Calculated properties

amorphous 5:1:6 indium-gallium-zinc oxide, Zn atom (bonded to 4 O; 3.16 Å from the defect) at an O vacancy holding one H (charge -1; as H on metal; the missing O was bonded to 2 In and 2 Zn; nearest metals Zn at 2.0 Å, Zn at 2.1 Å, In at 2.1 Å, In at 2.3 Å and In at 3.7 Å); r2SCAN (remark: such values missed their lab check; a learned potential made the glass; metals trap two of the electrons, and in HSE06 such forms are almost never as stable as charge +1; includes a lasting rearrangement of the glass); ⁶⁷Zn NMR quadrupolar coupling parameter C_Q 13.3 MHz; electric field gradient asymmetry parameter 0.52